Simulation summary

DFT (LDA) run on AgRu3 (space group Pm-3m, no. 221) (remark: doubtful) finished: longitudinal sound velocity vl (polycrystalline) = 6.060 km s⁻¹, aggregate shear-wave velocity VS = 3.104 km s⁻¹, elastic Debye temperature θD = 430.9 K
DFT-PBEsol run on CaMg14Nb (space group P-6m2), -0.8% biaxial strain in the (0001) plane finished: volume = 22.4 A^3/atom